Computed values

Crystal; Symmetry; Theory; Result
AgCuCdSiTe4 (102) surface; I-4; r2SCAN+rVV10; "semilocal electron affinity 4.41 eV; semilocal ionisation energy 5.05 eV"
Ag16CdZn7Si8Se32 (103) surface; I-4; r²SCAN; surface energy 0.4 J/m²
LiPd2Sb2; P-6m2; r²SCAN; formation energy -0.4 eV per atom
orthorhombic YVO3 (100) surface; -; r²SCAN; surface energy 1.5 J/m²
K3Cu3P2; R-3m; the study of doping limits (r2SCAN+rVV10, against HSE06's band edges); n-type doping limit below the conduction-band bottom -0.11 eV
MnGa2F6; C2/c; r2SCAN+U; volume 15 Å³ per atom
ZnInON; P3m1; HSE06 with spin-orbit coupling; calculated band gap 1.1 eV
Zr2ON2; C2/m; HSE06; calculated band gap 2.9 eV